Simulation summary

At the ωB97X-D3(BJ) level, the gas-phase reaction SiCl3(CH2CH2CH3) + Si(O)(OSiH3)3 → SiCl3(CH2CHCH3) + Si(OH)(OSiH3)3 (second reactant: a molecular model of a non-bridging oxygen, which is an Si-O radical; surface modeled: silica) shows an O–H internuclear separation for the new bond in the second-listed product of 0.96 Å, a MBO of the newly formed O–H bond in product 2 of 0.93 and a Hirshfeld charge of the reaction-site O atom in the second product of -0.31 e. According to HSE06 ΔSCF on r2SCAN+rVV10 geometries, a Cl atom (bonded to Zr, and to Hf of the surface; one of 2 alike) of intact adsorbed ZrCl4 on clean monoclinic HfO2(-111) surface (θ = 0.76 nm⁻²) (remark: not checked against measurements; partly dissociated, with a bond stretched by over 18%) has a Cl 2p3/2 binding energy shift relative to Cl bonded to Zr in gas-phase ZrCl4 of -2.23 eV. At the r2SCAN meta-GGA level, the C interstitial at the 48.9° asymmetric Σ51 (1 -4 0)/(-10 -2 7) grain boundary in bcc Mo (position 2 in the MLIP stability order of 123 sites (most stable = 1), coverage of 0.81 solute atoms per nm²) (remark: not checked against measurements) shows a solute segregation energy with respect to the most stable solute site in bulk Mo (negative for attraction) of -2.22 eV. According to r2SCAN+rVV10, a La dopant on a B site (La_B) in h-BN has a Q_Bader(La), q = +1 of 1.95 e, a Q_Bader(La), q = 0 of 1.89 e and a Q_Bader(La), q = -1 of 1.73 e. At the CCSD(T)//ωB97X-D3(BJ) level, the F-loss channel forming SiFCl2⁻ in DEA to gaseous SiF2Cl2 (remark: not checked against measurements) shows an Eth (thermochemical, 0 K) of 4.04 eV. At the r2SCAN meta-GGA level, hydrogen interstitial defect in a-Ga-Zn-O, Ga/Zn = 1/5 (mean value over the sites) (remark: a learned potential made the glass; not checked against measurements; the RPA puts such levels lower in energy; some of its traps are shallow in r2SCAN, and may ionise in a larger cell) shows a (+1/-1) CTL below the CBM of -0.67 eV and a depth of the ε(+1/-1) transition level below the CBM, after any downhill hop at each charge of -0.67 eV. At the r2SCAN+rVV10//rev-vdW-DF2 level, cyclo[C(CC)CHCHC(CH)CHCH]_ad + O_ad → cyclo[C(C)CHCHC(CC)CHCH]_ad + OH_ad on the (0001) surface of Ru (remark: the same calculation in rev-vdW-DF2 missed its lab check) shows a ΔE‡ from the separately adsorbed reactants of 1.66 eV. At the PBEsol ΔSCF on r2SCAN geometries level, the C-Bi pair (C_i–Bi_Si) in c-Si (charge +1, atom: Si with 1 C at 1.77 Å, 2 Si at 2.31 Å and 1 Bi at 2.76 Å, 1.8 Å from the defect) (remark: such values missed their lab check; one k-point can split like atoms by about 0.3 eV; the frozen core may make Si's shifts 10 to 20% too large) shows a Si 2p core-level shift relative to the perfect crystal of 0.60 eV. At the rev-vdW-DF2 level, P/Cu(111) (P coverage 2.0 atoms/nm², lowest-energy site) shows a wavenumber ν̃ of the lowest of three localised phosphorus vibrations in a static lattice of 173 cm-1, a wavenumber ν̃ of the second highest of three localised phosphorus vibrations in a static lattice of 175 cm-1 and a P vibrational frequency (highest of three modes, frozen lattice) of 320 cm-1. At the r2SCAN + harmonic transition-state theory level, interstitial F (F_i) diffusion in Mo3Si (Pm-3n, #223) (p(F2) = 1 bar, dilute-solution approximation, compound formation neglected) (remark: not checked against measurements) shows a log10 P (permeability in atoms/m/s, T = 100 °C) of -14.1, a log10 P (permeability in atoms/m/s, T = 400 °C) of 0.2 and a log10 P (permeability in atoms/m/s, T = 800 °C) of 6.9. At the optB88-vdW//r2SCAN+rVV10 level, the reaction C6H6N* + H* → aniline at a full inhibitor layer of aniline (bound by aniline + OH* → C6H6N* + H2O; 2.3 per nm²) on hydroxylated monoclinic ZrO2(-111), with 4.5 bridging OH per nm² (1.33 nm² cell) (remark: r2SCAN+rVV10 missed its lab check on layers' densities and losses) shows an activation energy of 0.29 eV, a ΔEr (products adsorbed on the surface) of -0.20 eV, a reaction energy ΔE, products fully separated of 1.58 eV and an E_des of the gaseous product of 1.77 eV. According to r2SCAN ΔSCF on r2SCAN+rVV10 geometries, an O atom (in OH; bonded to H, and to 3 Ta of the surface) of reacted H2O (split into OH (on Ta) and H (on Ta)) on clean Ta(110) surface (θ = 0.81 nm⁻²) (remark: not checked against measurements; other products may be lower) has an EB(O 1s) + Φ(adsorbate-free surface) − EB(O 1s of O bonded to 2 H in gas-phase H2O) of -2.26 eV, an oxygen 1s chemical shift (initial-state part, relative to oxygen bonded to 2 H in H2O vapour, after adding the work function of the surface without adsorbates) of 2.57 eV and a screening contribution to the O 1s binding energy shift with respect to O bound to 2 H in gaseous H2O, with the work function of the adsorbate-free surface added of -4.83 eV.